[r²SCAN] FeSO4 (ferrous sulphate) (space group Pnma), iron-site lithium (Li_Fe), substituted fraction x = 1/8: total magnetic moment per cell = 29 μB, maximum site-projected spin moment = 3.650 μB
[PBEsol] Nb3Ru (space group Cmcm), (001) surface, 9.0 Å film: surface energy = 2.6 J m-2
[PBEsol] Ba2SrCl6 (space group Immm), strontium-site lanthanum (La_Sr), substituted fraction x = 1/4: a-axis length = 5.036 Å, unit-cell edge length b = 7.109 Å, unit-cell parameter c = 15.10 Å, average bond length at the dopant site (8 nearest neighbors) = 3.001 Å, volumetric strain based on volume per atom = -0.281 %
[OFR2] InAlBSb3 (space group Imm2), neutral indium-site vacancy (V_In), 30 atoms/cell: density of states N(E) averaged over approximately EF ± 0.4 eV = 0.202 states/eV per atom